Calculated properties

HISS gives the (110) surface of Zr2MnRh [P4/mmm, no. 123] (film 9.0 angstroms in thickness) (remark: doubtful) an electronic density of states near the Fermi level (within about 0.2 eV) of 0.513 states/eV per atom.